Computed values

| compound | symmetry | experiment | functional | bulk modulus K [GPa] |
|---|---|---|---|---|
| Al7O10 | C2/m | - | r2SCAN meta-GGA | 142 |
| Pb6S5 | C2/m | - | r2SCAN+rVV10 | 48 |
| Rb2Na3Lu5O10 | R-3m | - | r2SCAN meta-GGA | 96 |
| trigonal Ac5RbP4Te2 | #164 | - | r2SCAN meta-GGA | 48 |
| LuGaO3 | R-3 | - | r2SCAN meta-GGA | 192 |
| monoclinic Ge2MoO7 | #8 | - | r2SCAN meta-GGA | 15 |
| tetragonal Ir4BaCsAs4 | #123 | - | r2SCAN meta-GGA | 72 |
| hexagonal Be17Nb2 | #194 | Be17Nb2 (hR19, R-3m): bulk modulus 141 GPa | r2SCAN meta-GGA | 143 |
| orthorhombic VCu2CsS4 | #40 | - | r2SCAN+rVV10 | 29 |
| SrLaAlGeO6 | F-43m | - | r2SCAN meta-GGA | 203 |
| cubic GaRhTi6 | #210 | - | r2SCAN meta-GGA | 139 |
| Cs8BaNi5Te10 | Cm | - | r2SCAN+rVV10 | 24 |
| cubic BiIn32P31 | #215 | - | r2SCAN+rVV10 | 69 |
| orthorhombic LaI2Cl | #63 | - | r2SCAN+rVV10 | 19 |
| tetragonal MoTi3N4 | #139 | - | r2SCAN meta-GGA | 311 |
| ZrNb2C2 | Immm | - | r2SCAN meta-GGA | 204 |